Calculated properties

| formula | space group | case | theory | density of states within about 0.4 eV of the Fermi level [states/eV per atom] |
|---|---|---|---|---|
| LaNb2Al4 | I4/mmm | Ta substituting for Nb, 1 in 8 | r2SCAN+SOC | 0.671 |